Formula; Space group; System; Functional; Density of states N(E) averaged over approximately EF ± 0.4 eV [states/eV per atom]
AuMoZr2; P4/mmm; neutral Mo vacancy (VMo), 32-atom simulation cell; AM05; 0.828